Simulation summary

ordered Hf₀.₅Zr₀.₅O₂ (space group No. 7), Mg_{Hf}-Y_{Hf} associate, polar orthorhombic phase, Hf and Zr in alternate (001) planes, charge 0, spin 1/2, about C1 symmetry, nucleus: Y with 7 O at 2.14 to 3.00 Å, part of the defect, 4.48 Å from the atom with the most spin
functional: DD-PBE0 on HSE06 geometries
remark: a lower, rearranged state exists
local spin population from Voronoi analysis: 0.000 electrons

a-Ga-Zn-O (cation ratio Ga:Zn = 1:1), O atom (bonded to 3 Ga at 1.86 to 1.89 Å), defect-free, melt-quenched sample 6
functional: r2SCAN with semicore states
remark: such values missed their lab check; a learned potential made the glass
¹⁷O C_Q: 6.00 MHz